Calculated properties

Q: What does r²SCAN+rVV10 give for a surface N atom (bonded to 5 Ti, and to C of the adsorbate; 0.1 Å below the adsorbate-free surface's top heavy atom) beside intact adsorbed CF on clean (100)-oriented TiN surface (at a coverage of 0.86/nm²) (remark: at best metastable, as a reacted form is lower)?
A: The minimum N–Ti bond length is 2.07 angstrom, the longest N-Ti bond distance is 2.21 angstrom and the interatomic distance of the N-C bond (substrate to adsorbate) is 1.38 angstrom.